First-principles data

formula & case & method & remark & result \\
\hline
TiO2:N,H (rutile, 1 N_O + 1 H_i in 16 f.u.) & most stable of the configurations tested, unstressed, monoclinic Cm & HSE06 on r2SCAN+rVV10 geometries & not checked against measurements; the rutile cell can't hold a distortion that may lower it & computed electronic band gap 3.47 eV \\
La-doped m-HfO2 (P21/c), 18.8 cat% La, with 4.69% compensating O vacancies & 0 GPa, Hf26La6O61 quasirandom supercell, single configuration & LDA & not checked against measurements & computed electronic band gap (counting any defect levels) 3.84 eV \\
wurtzite polymorph of GaN with As substituting for 8.33 of every 100 anions & σ = 0, Ga48N44As4 supercell & HSE06 on r2SCAN+rVV10 geometries & this method missed its lab check & computed electronic band gap (counting any defect levels) 2.48 eV \\
tetragonal (P42/nmc) HfO2 with Al on 6.25% of the cation sites, Si on 3.12% of the cation sites and compensating vacancies on 1.56% of the O sites & stress-free, one quasi-random Hf29Al2SiO63 cell & HSE06 & not checked against measurements; the tetragonal cell is distorted, and is tetragonal only on average & computed electronic band gap (counting any defect levels) 6.04 eV \\
NaCl-type MgO with 1 Be substituted for Mg per 16 formula units & (111) film coherently strained by +2% in plane, Cm space group & r2SCAN+rVV10 & not checked against measurements & computed electronic band gap 5.15 eV \\
orthorhombic antipolar ZrO2 (space group No. 61, Pbca) containing barium on 3.12% of its cation sites and charge-balancing oxygen vacancies on 1.56% of its O sites & in-plane lattice fixed to the polar phase's (111) plane at +2% biaxial strain, most stable orientation of this phase, one Zr31BaO63 special quasirandom structure & r2SCAN+rVV10 & not checked against measurements & computed electronic band gap (counting any defect levels) 4.12 eV \\
wurtzite AlN:O with 6.25% anion-site substitution and 2.08% of cation sites vacant for charge compensation & stress-free conditions, Al47N45O3 computational cell, concerted polarization reversal of the whole cell via the layered hexagonal geometry & HSE06 on r2SCAN+rVV10 geometries & - & computed electronic band gap (at the transition state) 4.69 eV \\
layered hexagonal (held flat) Al0.75Sc0.25N with Hf on 8.33% of the cation sites and C on 8.33% of the anion sites & stress-free, one quasi-random Al32Sc12Hf4C4N44 cell & HSE06 on r2SCAN+rVV10 geometries & this method missed its lab check & computed electronic band gap (counting any defect levels) 2.26 eV \\
Hf0.5Zr0.5O2 in the tetragonal P42/nmc phase & in-plane lattice fixed to the polar phase's (101) plane at +3% biaxial strain, most stable orientation of this phase, one Hf16Zr16O64 special quasirandom structure & r2SCAN & not checked against measurements; the tetragonal cell is distorted, and is tetragonal only on average & computed electronic band gap 4.71 eV \\
wurtzite AlN with Be on 25% of the cation sites and Sn on 25% of the cation sites & stress-free, one quasi-random Al24Be12Sn12N48 cell & HSE06 & this method missed its lab check & computed electronic band gap (counting any defect levels) 2.94 eV \\
Pca2₁ ZrO2 with 3.12% Sr on cation sites, compensated by vacancies on 1.56% of O sites & film orientation (111), -2% biaxial strain, single quasi-random Zr31SrO63 supercell, lowest unconstrained path located for switching 32 formula units & HSE06 on r2SCAN+rVV10 geometries & - & computed electronic band gap (at the transition state) 5.18 eV \\
tetragonal (P42/nmc) HfO2 with Mg on 6.25% of the cation sites and compensating vacancies on 3.12% of the O sites & stress-free, one quasi-random Hf30Mg2O62 cell & r2SCAN+rVV10 & not checked against measurements; the tetragonal cell is distorted, and is tetragonal only on average & computed electronic band gap (counting any defect levels) 4.85 eV \\
antiparallel bilayer of ZrS2 on H-MoTe2 in AbA CbA stacking & anion positions in capital letters, lowest plane first, strained to remove the lattice mismatch & LDA & not checked against measurements; rough, as the gap is nearly or fully closed & computed electronic band gap 0.02 eV \\
Pca2₁ ZrO2 with 6.25% Sc on cation sites, compensated by vacancies on 1.56% of O sites & (001) thin film, in-plane biaxial strain -2%, one Zr30Sc2O63 quasirandom supercell, homogeneous ferroelectric switching with the path passing through the tetragonal polymorph & HSE06 on r2SCAN+rVV10 geometries & - & computed electronic band gap (at the transition state) 5.36 eV \\
wurtzite-type Al0.75Sc0.25N with magnesium substituted on 4.17% and silicon on 4.17% of the cation sites & 0 GPa, Al32Sc12Si2Mg2N48 quasirandom supercell, single configuration & PBEsol & the same calculation in HSE06 missed its lab check & computed electronic band gap (counting any defect levels) 3.09 eV \\
SrHfO3 perovskite (2 N_O + 1 O vacancy per 8 f.u.) & most stable configuration found, fully relaxed cell, P1 symmetry & DD-PBE0 on r2SCAN+rVV10 geometries & not checked against measurements & computed electronic band gap 3.94 eV \\
wurtzite Al0.75Sc0.25N doped with 8.33% B on the cation sites & biaxially strained (+2%) (0001) film, single Al32Sc12B4N48 SQS, coherent polarization reversal through the layered hexagonal phase & HSE06 on r2SCAN+rVV10 geometries & - & computed electronic band gap (at the transition state) 2.85 eV \\
polar orthorhombic (Pca21) Hf0.5Zr0.5O2 with Sr on 9.38% of the cation sites and compensating vacancies on 4.69% of the O sites & stress-free, one quasi-random Zr15Hf14Sr3O61 cell & HSE06 on r2SCAN+rVV10 geometries & not checked against measurements & computed electronic band gap (counting any defect levels) 5.17 eV \\
2D SnS (monolayer, SnS prototype) & -2% uniaxial armchair strain, no in-plane Poisson relaxation, optimization started from the polar phase & HSE06 on r2SCAN+rVV10 geometries & not checked against measurements & computed electronic band gap 2.19 eV \\
HfO2, polar orthorhombic Pca21 structure, O sublattice 1.56% vacant with no charge compensation & (001) film at -2% biaxial strain, Hf32O63 cell, uniform polarization reversal with the polar and spacer layers swapping roles & HSE06 on r2SCAN+rVV10 geometries & - & computed electronic band gap (at the transition state) 2.67 eV \\
a bilayer of α-In2Se3 (fourfold side up) on α-In2Se3 (fourfold side down) in AbBcA BaCcB stacking & under a vertical pressure of 1 GPa, sites lettered from the bottom, anions in capitals & rev-vdW-DF2 & not checked against measurements; a layer's own planes slip at some shifts, so it may keep its form only by symmetry & computed electronic band gap 0.40 eV \\
wurtzite-structure Al0.75Sc0.25N with 18.8% cation-site occupancy by silicon and 6.25% charge-compensating metal-site vacancies & 0 GPa, Al24Sc12Si9N48 quasirandom supercell, single configuration & HSE06 & this method missed its lab check & computed electronic band gap (counting any defect levels) 3.85 eV \\
Ruddlesden-Popper form of Sr2TiO4 & (001) film, -2% epitaxial strain, I4/mmm structure & DD-PBE0 on r2SCAN+rVV10 geometries & not checked against measurements & computed electronic band gap 3.95 eV \\
AlN:Sc (8.33 cat%), layered hexagonal structure with the layers fixed flat & 0 GPa, Al44Sc4N48 quasirandom supercell, single configuration & r2SCAN+rVV10 & the same calculation in HSE06 missed its lab check & computed electronic band gap (counting any defect levels) 3.23 eV \\
rock-salt Al0.83Sc0.17N doped with 8.33 at.% Lu (cation basis) & 0 GPa, Al36Sc8Lu4N48 quasirandom supercell, single configuration & r2SCAN+rVV10 & the same calculation in HSE06 missed its lab check & computed electronic band gap (counting any defect levels) 1.88 eV \\
rutile TiO2 with 4 Sc for Ti and 4 Sb for Ti in 8 formula units & lowest arrangement found, stress-free, space group Cmmm & DD-PBE0 on r2SCAN+rVV10 geometries & not checked against measurements & computed electronic band gap 3.91 eV \\
tetragonal P42/nmc ZrO2 with Pr substituting 6.25% of the cation sites and charge-compensating vacancies on 1.56% of the O sites & 0 GPa, Zr30Pr2O63 quasirandom supercell, single configuration & HSE06 & not checked against measurements; 4f levels left out & computed electronic band gap (counting any defect levels) 5.61 eV \\
Ta-doped m-HfO2 (space group P21/c), 12.5% Ta and 3.12% charge-compensating vacancies on the cation sites & 0 GPa, Hf27Ta4O64 quasirandom supercell, single configuration & HSE06 & not checked against measurements & computed electronic band gap (counting any defect levels) 5.24 eV \\
Ca-substituted wurtzite Al0.75Sc0.25N, 12.5% on cation sites, with 4.17% of N sites vacant to compensate & 0 GPa, Al30Sc12Ca6N46 quasirandom supercell, single configuration & HSE06 on r2SCAN+rVV10 geometries & this method missed its lab check & computed electronic band gap (counting any defect levels) 2.23 eV \\
wurtzite Al0.75Sc0.25N with Si on 6.25% of the cation sites and compensating vacancies on 2.08% of the cation sites & (0001) film at +2% biaxial strain, one quasi-random Al32Sc12Si3N48 cell & HSE06 on r2SCAN+rVV10 geometries & this method missed its lab check & computed electronic band gap (counting any defect levels) 3.93 eV \\
AlN:In (16.7 cat%), layered hexagonal structure with the layers fixed flat & epitaxial constraint: wurtzite-phase (0001), biaxial strain -3%, single quasirandom configuration, Al40In8N48 & HSE06 on r2SCAN+rVV10 geometries & this method missed its lab check & computed electronic band gap (counting any defect levels) 3.13 eV \\
Pca2₁ Hf0.5Zr0.5O2 with 6.25% Ca on cation sites, compensated by vacancies on 3.12% of O sites & 0 GPa, Hf15Zr15Ca2O62 quasirandom supercell, single configuration & HSE06 on r2SCAN+rVV10 geometries & not checked against measurements & computed electronic band gap (counting any defect levels) 5.09 eV \\